surface reaction SiH<sub>3</sub>CH<sub>3</sub>* → CH<sub>3</sub>* + SiH<sub>3</sub>* over Si-terminated tetragonal WSi<sub>2</sub>(112) pre-covered by 8.0 Cl atoms per square nanometre, 1.24 nm² cell | RPBE//rev-vdW-DF2 (remark: the layer has a lower arrangement that the search missed; the surface itself rearranges; counts from the reactant's rearranged layer; the top may be too high, as its layer is in a higher form than the reactant's; may include a further rebuilding of the surface; only an estimate, as no saddle converged) | energy of the transition state relative to the gas-phase reactant: 4.39 eV | energy of the transition state less that on the clean surface, both relative to the gas: 2.80 eV
reaction Ru(cod)(CO)3* → Ru(cyclo[CCH2CH2CHCHCH2CH2CH])(CO)3* + H* on Ru(0001) precovered with 10.1 H per nm², 1.59 nm² cell, cod: 1,5-cyclooctadiene | rev-vdW-DF2 (remark: this method missed its lab check on clean surfaces' barriers; a bond is so stretched that an adsorbate may be little more than its pieces; a ligand is bound by another atom than usual; the barrier may be far too high, as the path may not begin at the reactant's lowest pose; the search may have missed a lower arrangement of the layer; only an estimate, as no saddle converged) | activation barrier from the adsorbed reactant: 0.46 eV
wurtzite GaN (space group P6<sub>3</sub>mc, #186), Cd<sub>Ga</sub>–As<sub>N</sub> complex, in its lowest form at each charge | DD-r²SCAN (remark: the pair may not be bound; its two charges lie on unlike sites or axes; not checked against measurements) | transition level above valence band (0/-1): 1.82 eV | pressure coefficient of the transition level's height above the valence band (0/-1): 9 meV/GPa | pressure coefficient of the transition level's depth below the conduction band (0/-1): 28 meV/GPa
B1 MgO, point defect Nb<sub>Mg</sub>, charge +1, spin 1, about D4h symmetry, nucleus: O with 6 Mg at 2.07 to 2.11 Å, 4.71 Å from the atom with the most spin, mean of 8 alike | DD-PBE0 on HSE06 geometries | isotropic ¹⁷O hyperfine coupling a: -0.30 MHz | axial ¹⁷O hyperfine coupling b (A∥ = a + 2b): -0.14 MHz | quadrupole coupling eQVzz/h of ¹⁷O: 0.13 MHz | net spin on the atom (in its Voronoi cell): 0.001 electrons
o-HfO<sub>2</sub> (space group Pca2<sub>1</sub>, #29), H<sub>i</sub>–Ta<sub>Hf</sub> complex, charge -3, spin 1/2, about C1 symmetry, nucleus: Hf with 7 O at 2.06 to 2.19 Å, 3.48 Å from the atom with the most spin | HSE06 (remark: hardly checked against measurements for such a metal; the electron may be partly the host's own; the isotropic part lacks core polarization) | isotropic ¹⁷⁷Hf hyperfine coupling a: 14.1 MHz | axial ¹⁷⁷Hf hyperfine coupling b (A∥ = a + 2b): -0.41 MHz
rock salt ZnO with Na on 4.17% of the cation sites and B on 4.17% of the cation sites, stress-free, one quasi-random Zn44Na2B2O48 cell | r2SCAN (remark: not checked against measurements) | lattice constant a: 4.284 Å
gas-phase conversion of Hf(CH<sub>3</sub>O)<sub>4</sub> to Hf(CH<sub>3</sub>CH<sub>2</sub>O)(CH<sub>3</sub>O)<sub>3</sub> via protonolysis by CH<sub>3</sub>CH<sub>2</sub>OH with release of CH<sub>3</sub>OH | PBE0-D3(BJ)//ωB97X-D3(BJ) (remark: the same calculation in ωB97M-V missed its lab check on activation energies; the saddle lies below the separated products) | activation enthalpy at 298 K (from separated reactants, singlet path): -22.9 kJ/mol
cubic ZrN (space group Fm-3m, #225), point defect Bi<sub>Zr</sub> | r2SCAN (remark: not checked against measurements) | solution energy (against bulk Bi and bulk Zr): 7.67 eV
theta-Al<sub>2</sub>O<sub>3</sub>, point defect Hf<sub>Al</sub>, on the Al site with 6 O neighbours at a mean 1.93 Å, net spin 1 μB at charge 0 and 0 μB at charge -1 | HISS (remark: such values missed their lab check) | emission width at 0 K (hole capture at charge -1): 0.75 eV
beta-Ga<sub>2</sub>O<sub>3</sub> (010) (clean surface), O atom (in O2; bonded to O, and to Ga of the surface; accepting an H bond from O; one of 2 alike) of reacted H2O2 (split into O2 (on Ga) and 2 × H (on O)), coverage 0.73 per nm² | PBEsol ΔSCF on r²SCAN+rVV10 geometries (remark: its lab check passed, but had no case like this; the surface is metastable, as it has a lower form; other products may be lower; less sure, as electrons probably drifted into a level that the hole pulls down) | core-level O 1s binding energy (from the vacuum level of the adsorbate-free surface, calibrated to one measured line): 537.74 eV | core-level O 1s binding-energy shift (relative to the substrate's own line): 1.32 eV
K interstitial in a-Sc<sub>2</sub>O<sub>3</sub>, charge +1, mean over cells | r²SCAN+rVV10 on r²SCAN geometries (remark: not checked against measurements; a learned potential made the glass; a lower path may be missing) | barrier to migrate 10 Å from its lowest site: 3.44 eV
hexagonal NbB<sub>2</sub> (space group P6/mmm, #191), V_B–F complex, F next to 1 B | r²SCAN+rVV10 on rescaled r²SCAN geometries (remark: not checked against measurements; the real crystal is probably full of vacancies, unlike this ideal one) | binding energy of interstitial F to the vacancy (positive if they attract, without zero-point energy): 2.23 eV | binding energy of interstitial F to the vacancy (positive if they attract, with zero-point energy from r2SCAN): 2.24 eV
gaseous BaO, name: barium monoxide | binary-encounter-Bethe (BEB) theory on G0W0 levels//ωB97X-D3(BJ) (remark: this method missed its lab check; too low, as an outer core shell is left out) | peak total electron-impact ionization cross section: 10.3 Å²
individual Nb atom on a free-standing 1H-WS<sub>2</sub> membrane with a hole of one W atom and the six S atoms bonded to it | rev-vdW-DF2 on r²SCAN+rVV10 geometries (remark: the same calculation in r2SCAN+rVV10 missed its lab check; includes a lasting relaxation of the sheet; the empty opening is metastable) | binding energy (at its deepest site, against the free atom, positive if bound): 9.23 eV | energy relative to the free atom (at the transition state for passing through): -8.98 eV | energy relative to an adatom on the pristine sheet (at its deepest site): -6.82 eV | energy relative to an adatom on the pristine sheet (at the transition state for passing through): -6.57 eV
(0001) surface of β-Si<sub>3</sub>N<sub>4</sub> covered with NH<sub>2</sub> (6.0 nm⁻²) and NH (6.0 nm⁻²), reaction N-H* + N-Ti(NMe2)3* → (N)2Ti(NMe2)2* + HNMe2 (later ligand exchange; following N-H* + Ti(NMe2)4 → N-Ti(NMe2)3* + HNMe2; the grafted Ti is bonded to one NH of the surface), 1.50 nm² cell | HSE06-D3(BJ)//r²SCAN+rVV10 with a ωB97M-V cluster correction (remark: r2SCAN+rVV10 missed its lab check on barriers; may be largely strain) | activation barrier: 1.29 eV | reverse barrier (from the adsorbed products): 1.12 eV
amorphous Ga-Zn oxide (Ga:Zn = 1:2), Ga atom (bonded to 4 O; 3.13 Å from the defect) at interstitial H (charge -1; as H on metal; nearest metals Zn at 1.7 Å, Zn at 1.7 Å, Zn at 2.6 Å, Ga at 2.7 Å and Zn at 2.7 Å) | HSE06 on r²SCAN geometries (remark: such values missed their lab check; a learned potential made the glass; usually not the lowest form at this charge) | quadrupole coupling C_Q of ⁷¹Ga: 25.9 MHz